vdW-DF-cx run on IrCuAl4 (P4/mmm) (remark: doubtful: the k-mesh, or the interpolation on it, may be too coarse) finished: density of states within about 0.2 eV of the Fermi energy = 0.396 states/eV per atom